DFT results

rev-vdW-DF2//r2SCAN+rVV10 run on bare Co(0001), MoCl5 adsorbed on a full inhibitor layer of 3-hexyne (bound by hexyne → C6H9* + ½ H2; 3.4 per nm²), less one molecule per cell,, 1.47 nm² cell (remark: not checked against measurements) finished: adsorption energy for molecular (undissociated) adsorption, negative if favorable = -2.36 eV
BEEF-vdW on rescaled rev-vdW-DF2 geometries run on Cu_Ru in RuSi(110) (CsCl type, Ru/Si termination, depth 4.2 Å) (remark: the same calculation in rev-vdW-DF2 missed its lab check on pure metals) finished: E_f(Cu_Ru) with respect to solid Cu and Ru = 2.27 eV